First-principles data

Task: estimate the HSEsol result for AlBNbTi2 in P4/mmm, no. 123.
Answer: volume per atom 15.2 Å³/atom

Q: What does r2SCAN give for MgZnCd2STe3 in Pm?
A: The electron band mass is 0.15 m0.

Task: estimate the HSE06 result for Al3Cu2 in I4/mmm, no. 139 (at 4 GPa).
Answer: lowest optical phonon frequency at Γ (imaginary shown as negative) 107.1 cm-1

Q: What does PBEsol give for AlIrLiTa in F-43m, no. 216 (at 12 GPa)?
A: The lowest optical phonon frequency at Γ (imaginary shown as negative) is 194.0 cm-1 and the birefringence Δn (ne − no) is 0.000.

Q: What does r2SCAN give for ZrTiMoLi in F-43m?
A: The electronic DOS in a window of about ±0.2 eV centered on the Fermi energy is 0.683 states/eV per atom, the average Fermi velocity is 3.912 10⁵ m/s, the Drude plasma energy ħω_p averaged over directions is 4.118 eV and the orientationally averaged ρλ figure of merit is 11.85 10⁻¹⁶ Ω m².

Q: What does r2SCAN give for Ga3InN4 in R3m (remark: doubtful)?
A: The mean electronic dielectric constant ε∞ is 6.297 and the static refractive index n(0) averaged over directions is 2.509.

Task: estimate the r2SCAN+SOC result for Ir3Ru in Cmmm, no. 65.
Answer: volume per atom 14.0 Å³/atom

Task: estimate the SevenNet-l3i5 (machine-learned potential) result for Al3Cu3Pt2 in P-62m, no. 189.
Answer: bulk modulus 112 GPa